DFT results

Al(CH3)/Ru(0001)
functional: r2SCAN+rVV10//rev-vdW-DF2
remark: the same calculation in rev-vdW-DF2 missed its lab check
ΔEf (vs. Al(s), CH4(g), H2(g)): -1.07 eV

cyclic C(CH2CH3)CH2CH2CH2CH2 adsorbed on the Rh(211) surface
functional: optB88-vdW//rev-vdW-DF2
remark: the same calculation in rev-vdW-DF2 missed its lab check
ΔEf [CH4(g)/H2(g) reference]: 3.99 eV

MoCl2/Mo(111)
functional: optB88-vdW//rev-vdW-DF2
remark: the same calculation in rev-vdW-DF2 missed its lab check; some starts fell apart, so it may be short-lived
ΔEf (vs. Mo(s), HCl(g), H2(g)): -4.28 eV

Ti(CH3NCH2)(N(CH3)2)2Cp adsorbed on Al-terminated Al3Ti(110)
functional: RPBE//rev-vdW-DF2
remark: the same calculation in rev-vdW-DF2 missed its lab check
formation energy w.r.t. Ti(s) + CH4(g) + NH3(g) + H2(g): 13.43 eV

Ir(CH3C(O)CC(CH3)O)(C2H4)2 adsorbate on the Ir(111) slab
functional: rev-vdW-DF2
remark: this method missed its lab check; some starts fell apart, so it may be short-lived
formation energy w.r.t. Ir(s) + CH4(g) + H2O(g) + H2(g): 8.08 eV

surface-bound CHCN on silicon-terminated CoSi2(111)
functional: RPBE//rev-vdW-DF2
remark: the same calculation in rev-vdW-DF2 missed its lab check
formation energy relative to CH4(g), NH3(g) and H2(g): 4.35 eV

interstitial N2 in amorphous In-Zn-O (In:Zn = 1:5), at a site beside a void where it rests at charge 0 as an N2 molecule, with N bonded to Zn at 2.33 Å, Zn at 2.47 Å, and N bonded to Zn at 2.40 Å, Zn at 2.45 Å, Fermi level at the conduction band minimum, against N2 gas
functional: HISS
remark: a learned potential made the glass; not checked against measurements; without dispersion; one site in one model
formation energy in charge state 0: 2.51 eV

SiCl adsorbed on Ni-terminated δ-Ni2Si(100) (axes b < a < c)
functional: r2SCAN+rVV10//rev-vdW-DF2
remark: the same calculation in rev-vdW-DF2 missed its lab check
formation energy relative to SiH4(g), HCl(g) and H2(g): -1.72 eV

AlCl4 on Al/Ni-terminated NiAl(110)
functional: RPBE//rev-vdW-DF2
remark: the same calculation in rev-vdW-DF2 missed its lab check
ΔEf (vs. Al(s), HCl(g), H2(g)): -4.10 eV

trigonal tungsten hemicarbide in P-31m, neutral V_W center, chemical-potential range limited by precipitation of the pure elements or by vacancies forming spontaneously, without other compounds as competing phases
functional: DFT-r2SCAN
remark: not checked against measurements
defect formation energy (W-rich): 1.42 eV
defect formation energy (C-rich): 1.38 eV

N_O in amorphous In-Ga oxide (In:Ga = 1:1), O site, d(O–Ga) = 1.84, 1.86 Å and d(O–In) = 2.08 Å in the pristine structure, EF = E_CBM, chemical potentials from ½N2 and ½O2
functional: DD-PBE0
remark: a learned potential made the glass; not checked against measurements, and a related check on crystals missed; one site in one model
formation energy in charge state +1: 5.46 eV
formation energy in charge state -1: 3.80 eV

V_C near SiO2/4H-SiC on the polar (0001) and (000-1) faces, 1.3 Å into the 4H-SiC from interface 1, the Si face, (0001), of 4H-SiC against SiO2, at a site bonded to 4 Si, Fermi level at the VBM of 4H-SiC, against graphite
functional: DFT-r2SCAN
remark: one site in one model; the defect moves or rebonds away from this site; not checked against measurements
defect formation energy in charge state +2: 2.33 eV
defect formation energy in charge state +1: 3.38 eV

interstitial O near the interface of amorphous HfO2 on amorphous InGaZn4O7, 7.1 Å into the amorphous InGaZn4O7 from interface 1, bonded to 1 In + 1 O + 1 Zn at charge 0, bonded to 1 Ga + 1 In + 1 Zn at charge -2, Fermi level at the VBM of amorphous InGaZn4O7, against O2 molecules
functional: DFT-r2SCAN
remark: one site in one model; not checked against measurements
defect formation energy in charge state 0: 0.74 eV

Ti(CH3CH(CH3)O)2 adsorbed on Si-terminated C49-TiSi2(021) (axes a < c < b)
functional: RPBE//rev-vdW-DF2
remark: the same calculation in rev-vdW-DF2 missed its lab check; the surface itself rearranges
formation energy w.r.t. Ti(s) + CH4(g) + H2O(g) + H2(g): 2.75 eV

Ti(HN(CH3)2)Cp(NH) adsorbed on N/Ti-terminated TiN(100)
functional: r2SCAN+rVV10//rev-vdW-DF2
remark: the same calculation in rev-vdW-DF2 missed its lab check
formation energy w.r.t. Ti(s) + CH4(g) + NH3(g) + H2(g): 5.19 eV

fluorine-on-oxygen substitutional defect in InGaZnO4 (amorphous, low density, 4.75 g/cm³), mean over sites, EF = Ec, versus ½F2 and ½O2
functional: DFT-r2SCAN
remark: a learned potential made the glass; not checked against measurements; some of its traps are shallow in r2SCAN, and may ionise in a larger cell
formation energy in charge state -1: 0.19 eV